Computed values

1. La2AsSb in P63/mmc, (11-20) surface, 4.4 Å film: DFT (r2SCAN) ionization energy 3.87 eV
2. ScNbSi in P4/nmm, (100) surface, 3.8 Å film: hybrid DFT (HSE06) calculated VBM–CBM gap 0.00 eV
3. Mo2Se3Te in Pm: MACE-MPA-0 (machine-learned potential) (remark: doubtful: it includes the strain energy of another functional's geometry) E$_{form}$ -0.51 eV atom⁻¹
4. monoclinic CdHgZn$_2$Te$_4$ in Cm: PET-OMat-S (machine-learned potential) E$_{form}$ -0.38 eV atom⁻¹
5. tetragonal MgY$_2$Sc in P4mm, neutral $\mathrm{Mg_{i}}$, 32-atom cell, from the pure elements: PET-OMAD-S (machine-learned potential) energy of formation 1.75 eV
6. orthorhombic Sc$_3$GaO (110) surface in Cmcm, 12.7 Å film: HISS (remark: doubtful: it includes the strain energy of another functional's geometry) surface energy γ 1.41 J/m²
7. EuCdSn in P63mc, (10-10) surface, 4.2 Å film: LDA+U+SOC magnetic moment 2.36 μB per atom
8. hexagonal GdCuGe in P6$_3$/mmc, $\mathrm{Sn_{Ge}}$, 1 in 8: DFT (PBEsol) substitution energy 0.52 eV